rhombohedral perovskite LaAlO$_3$, B-on-O substitution ($\mathrm{B_{O}}$)
functional: DD-RSH-CAM
shortest B–Al bond length, q = -1: 2.04 Å
B dopant offset from the lattice site at q = -1: 0.02 Å
shortest B–Al bond length, q = -2: 2.02 Å
B dopant offset from the lattice site at q = -2: 0.04 Å
shortest B–Al bond length, q = -3: 1.99 Å
B dopant offset from the lattice site at q = -3: 0.02 Å